Calculated properties

[HSE06] Ag4Zn2TiGeSe8 in C2: calculated electronic band gap = 1.77 eV
[r²SCAN-L] trigonal Pt1 S3 Sn1 Te1 in P3m1: calculated electronic band gap = 0.00 eV
[r²SCAN] monoclinic Au1 Cr1 Te2 in Cm (remark: not the ground state): mean bond length between the Au site and its 5 nearest neighbours = 2.812 angstrom
[r²SCAN] rhombohedral Gd1 K1 S1 Se1 in R3m: electron effective mass m* = 0.54 m0
[r²SCAN] tetragonal Be2 Bi4 Ge1 Si1 in I-4: atomic volume = 27.6 Å³/atom
[PET-OMat-S (machine-learned potential)] La2Zr2O7 pyrochlore, -1.2% biaxial strain in the (111) plane: strain-induced change in total energy = 3.942 meV per atom, average of the two in-plane principal stresses (tension taken as positive) = -3.701 GPa
[PBEsol] monoclinic Ag1 Bi1 Se4 Si1 in C2, C2 order: m_h* (harmonic average over directions) = 0.677 m0, energy relative to the I-4 ordering = 16.17 meV per atom
[PBEsol] tetragonal F4 Tl2 V1 in I4/mmm, -3% biaxial strain in the (110) plane: magnetic moment per atom = 0.40 μB/atom
[HSE06] monoclinic Cl2 H8 Hg1 N4 in C2/m: E_f = -0.29 eV atom⁻¹
[r²SCAN+rVV10] TiPtSe2Te2 in P-3m1: calculated electronic band gap = 0.00 eV
[r²SCAN+rVV10] monoclinic C2 Cr1 Mo2 N4 Nb3 in Cm: E_f = -0.61 eV atom⁻¹
[r²SCAN] tetragonal As1 Ca1 Mn1 in P4/nmm, at 4.5 GPa: calculated electronic band gap = 0.00 eV
[PBEsol] triclinic Cs1 Li2 O4 Rb1 Si1 in P-1: calculated min. direct gap = 4.364 eV
[r²SCAN] tetragonal Mo1 Ni4 Pt4 in I4/mmm: DOS within ~0.2 eV of E_F = 1.185 states/eV per atom
[r²SCAN] tetragonal B6 Pu1 in P4/mmm: calculated electronic band gap = 0.00 eV
[r²SCAN] cubic Ni1 Pt3 Si8 in Pm-3m, -1.2% biaxial strain in the (110) plane (remark: doubtful: two programs disagree under PBEsol): refractive index at 193 nm = 2.097
[PBEsol] monoclinic Co1 Ni1 Pd2 Si4 in Pm, -3% biaxial strain in the (001) plane, other dimensions held: DOS within ~0.4 eV of E_F = 0.265 states/eV per atom, strain-induced change in total energy = 34.73 meV per atom, average of the two in-plane principal stresses (tension taken as positive) = -15.15 GPa
[PBEsol] V2WO8 in Cmm2, +0.5% biaxial strain in the (001) plane: atomic volume = 12.8 Å³/atom
[LDA] AuSnSb in P3m1: DOS within ~0.2 eV of E_F = 0.458 states/eV per atom, mean Fermi speed = 10.79 10⁵ m/s
[PET-OMat-S (machine-learned potential)] tetragonal Au5 Os4 in I4/mmm: G_VRH = 61.98 GPa, E_Hill = 168.8 GPa, C11 = 254.6 GPa, C12 = 151.2 GPa, C13 = 182.3 GPa, C33 = 318.4 GPa
[PBEsol] HfZrIr2Co2Tl2 in P-4m2: DOS within ~0.2 eV of E_F = 0.381 states/eV per atom, spin polarisation in the vicinity of the Fermi level = 63.64 %, G_VRH = 57.23 GPa, E_Hill = 155.6 GPa, C11 = 282.2 GPa, C12 = 108.5 GPa
[SG4] trigonal As1 B4 N1 P2 in P3m1: C44 = 98.15 GPa, isotropic Poisson ratio (VRH) = 0.318, calculated Vickers hardness (empirical relation) = 11.31 GPa, speed of sound (longitudinal, polycrystalline) = 8.576 km s⁻¹, transverse wave speed c_T in a polycrystalline solid = 4.434 km s⁻¹, θ_D from the mean sound velocity = 673.2 K
[AM05] tetragonal Al8 Au1 in I4/mmm, +1.5% biaxial strain in the (100) plane: DOS within ~0.2 eV of E_F = 0.337 states/eV per atom, strain-induced change in total energy = 4.100 meV per atom, average of the two in-plane principal stresses (tension taken as positive) = 2.595 GPa
[SevenNet-l3i5 (machine-learned potential)] orthorhombic N4 V1 W3 in Fmm2: incompressibility = 340 GPa